{"formula": "tetragonal Rh3Ge (rhodium germanide)", "sg": "I4/mcm", "xc": "r2SCAN meta-GGA", "ΔHf [eV per atom]": -0.31}
{"formula": "orthorhombic KNiNpS3 (potassium nickel neptunium sulfide)", "sg": "Cmcm", "xc": "r2SCAN meta-GGA", "ΔHf [eV per atom]": -1.49}
{"formula": "hexagonal Sr2PtCuP2 (strontium platinum copper phosphide)", "sg": "P-6m2", "xc": "r2SCAN meta-GGA", "ΔHf [eV per atom]": -1.10}
{"formula": "hexagonal Ta2V3Ge (tantalum vanadium germanide)", "sg": "P6_3/mmc", "xc": "r2SCAN meta-GGA", "ΔHf [eV per atom]": -0.29}
{"formula": "monoclinic Eu-Zn-Sn compound EuZn2Sn2", "sg": "P2_1/m", "xc": "r2SCAN meta-GGA", "ΔHf [eV per atom]": -0.40}
{"formula": "trigonal PbMnPuO6 (lead manganese plutonium oxide)", "sg": "P-31c", "xc": "r2SCAN meta-GGA", "ΔHf [eV per atom]": -2.11}
{"formula": "orthorhombic CaPdAs2 (calcium palladium arsenide)", "sg": "Cmcm", "xc": "r2SCAN meta-GGA", "ΔHf [eV per atom]": -0.80}
{"formula": "CoRhSi", "sg": "Cmcm", "xc": "r2SCAN meta-GGA", "ΔHf [eV per atom]": -0.55}